PBEsol ΔSCF on r2SCAN+rVV10 geometries gives a surface Si atom (bonded to 2 O and C, and to O of the adsorbate; 1.8 Å below the adsorbate-free surface's top heavy atom) beside reacted acetic acid (turned into C3H7O2 (with CH3 from the slab, on Si)) on CH₃-functionalized a-SiO₂ with 4.1 Si-CH₃ sites per nm² (adsorption density 0.69 nm⁻²) (remark: its lab check passed, but had no case like this; one small patch, and a learned potential made the glass; other products may be lower) a core-level Si 2p3/2 binding energy (from the vacuum level of the adsorbate-free surface, calibrated to one measured line) of 106.89 eV and a core-level Si 2p3/2 binding-energy shift (relative to the substrate's own line) of -0.94 eV. PBEsol ΔSCF on r2SCAN+rVV10 geometries predicts that a surface Si atom (bonded to 3 Si, and to F of the adsorbate; 1.3 Å below the adsorbate-free surface's top heavy atom) beside reacted ClF3 (split into Cl (on Si) and 3 × F (on Si)) on hydrogen-passivated Si(100)-2×1 surface with a single H on every dimer atom (adsorption density 0.85 nm⁻²) (remark: other products may be lower) has a core-level Si 2p3/2 binding energy (from the vacuum level of the adsorbate-free surface, calibrated to one measured line) of 105.00 eV and a core-level Si 2p3/2 binding-energy shift (relative to the substrate's own line) of 1.00 eV. RPBE ΔSCF on r2SCAN+rVV10 geometries predicts that a Si atom (bonded to 3 H and N, and to 2 Ni of the surface) of intact adsorbed trisilylamine on bare NiSi(010), in the setting Pnma, whose b is the shortest axis (coverage 0.89 per nm²) (remark: its lab check passed, but had no case like this; the thin slab distorts; the surface is metastable, as it has a lower form; partly dissociated, with a bond stretched by over 18%; at best metastable, as a reacted form is lower) has a core-level Si 2p3/2 binding energy (from the Fermi level, calibrated to one measured line) of 101.07 eV and a core-level Si 2p3/2 binding-energy shift (relative to the substrate's own line) of 1.39 eV. r2SCAN ΔSCF on r2SCAN+rVV10 geometries predicts that a Si atom (in H3OSi; bonded to 2 H and O, and to O of the surface) of the adsorbed product of the step O-SiH3* + H2O → O-SiH2(OH)* + H2 (earlier: SiH3(NiPr2) binds at O-H and loses NiPr2 as HNiPr2) on InGaZnO₄ (amorphous, 6.9 surface OH per nm²) (adsorption density 0.86 nm⁻²) (remark: its lab check passed, but had no case like this; one small patch, and a learned potential made the glass; the surface is metastable, as it has a lower form; the product may have lower forms) has a core-level Si 2p3/2 binding energy (from the vacuum level of the adsorbate-free surface, calibrated to one measured line) of 106.23 eV. HSE06 ΔSCF on r2SCAN+rVV10 geometries predicts that a Si atom (in Cl4H2NSi2; bonded to 3 Cl and Si) of the adsorbed product of the step N-Si(SiCl3)Cl2* + NH3 → N-Si(SiCl3)Cl(NH2)* + HCl (earlier: Si2Cl6 binds at N-H and loses Cl as HCl; SiCl3 = trichlorosilyl) on β-Si3N4(0001) with 6.0 NH2 and 6.0 NH per nm² (coverage 0.67 per nm²) (remark: its lab check passed, but had no case like this; the product may have lower forms) has a core-level Si 2p3/2 binding energy (from the vacuum level of the adsorbate-free surface, calibrated to one measured line) of 107.08 eV and a core-level Si 2p3/2 binding-energy shift (relative to the substrate's own line) of 2.41 eV. RPBE ΔSCF on r2SCAN+rVV10 geometries predicts that a surface Si atom (bonded to 4 Co and 2 Si, and to O of the adsorbate; 1.3 Å below the adsorbate-free surface's top heavy atom; one of 2 alike) beside reacted O2 (split into 2 × O (on Si)) on clean CoSi₂(111) with the surface stacking sequence Si/Co/Si (adsorption density 0.91 nm⁻²) (remark: its lab check passed, but had no case like this; other products may be lower) has a core-level Si 2p3/2 binding energy (from the Fermi level, calibrated to one measured line) of 100.14 eV and a core-level Si 2p3/2 binding-energy shift (relative to the substrate's own line) of 0.64 eV.